According to GGA-PBEsol, a neutral vacant copper site in Au2CuSn3 (space group P312, no. 149) (periodic cell with 36 atoms) has a mean density of states in a window of roughly ±0.4 eV centred on EF of 0.386 states/eV per atom. At the HSE level, a neutral gallium-on-aluminum antisite (site 5 of 6) in GaAl6N3P4 (space group R3m, no. 160) (42-atom supercell, elemental reference states) (remark: doubtful: it includes the strain energy of another functional's geometry) shows an E_f of 0.46 eV. At the PBE0 level, arsenic-site nitrogen in In5GaAs2Sb4 (space group P1, no. 1) (1 out of 6) (remark: doubtful) shows a computed largest spacing between adjacent energy levels near the Fermi level of 0.398 eV and a computed HOMO-LUMO energy gap ΔEHL of 0.398 eV. At the r²SCAN+SOC level, ZrRh5P (space group P4/mmm) shows a mean density of states in a window of roughly ±0.4 eV centred on EF of 0.676 states/eV per atom. According to r²SCAN, Ti2Ru3Ga(10-10) (space group P-3m1, no. 164) (thickness t = 7.4 Å) has an electron work function of 4.08 eV. According to EAM (force field), Ni2Cu5 (space group Immm, no. 71) has a mean atomic volume of 11.6 A^3/atom. According to SOGGA11, Co2Ni3Al3 (space group Amm2, no. 38) has a net magnetization of 0.12 μB per atom. According to MACE-MPA-0 (machine-learned potential), AcHO2 (space group P21/m, no. 11) has an E_f of -2.70 eV atom⁻¹. At the GGA-PBEsol level, a neutral C interstitial in Y4SiPTe2 (space group P2/m) (32-atom cell, from the pure elements) shows an E_f of 1.69 eV. According to r²SCAN, indium-site gallium (site 1 of 5) in In5AlP2As4 (space group P1, no. 1) (1 out of 15) has an a-axis length of 4.199 Å, a b of 8.399 Å, a c-axis length of 9.395 Å, a mean dopant–neighbour distance over the 4 closest atoms of 2.448 Å and a volumetric strain based on volume per atom of -1.259 %. According to r²SCAN, Ti3FeAl3Si2 (space group P31m) has a mean density of states in a window of roughly ±0.4 eV centred on EF of 0.692 states/eV per atom. According to DFT-LDA, a 2D sheet of Ta2BSe2 (space group R-3m, no. 166) (2 ML) has an electron work function of 5.41 eV.